First-principles data

Within r2SCAN+rVV10//rev-vdW-DF2, the reaction Rh(acac)* + O* → Rh* + CH3C(O)2CHC(CH3)O* on Rh(111) (acac: acetylacetonate) (remark: this method puts whole depositions too far uphill; the slab's lower magnetic state isn't used) is found to have a reaction energy with each species adsorbed separately of 1.06 eV.

Within scalar-relativistic LDA, an isolated neutral Mn–In atom pair (head-on approach along the lowest potential curve found, at the stated c.m. energy) (remark: not checked against measurements) is found to have a minimum approach distance at an energy of 1000 eV of 0.608 Å and a minimum approach distance at an energy of 3000 eV of 0.4311 Å.

gaseous NiHF (name: fluorohydridonickel) was studied in PBE0-D3(BJ)//ωB97X-D3(BJ) (remark: not checked against measurements; not a one-electron transition, so may not be a spectrum's first strong band), where its first vertical ionization energy equals 11.49 eV.

Within B2GP-PLYP-D3(BJ)//ωB97X-D3(BJ), gaseous Ni(CO)3(py) (name: tricarbonyl(pyridine)nickel) (remark: not checked against measurements) is found to have an adiabatic electron affinity of 0.39 eV and an anion vertical detachment energy of 0.39 eV.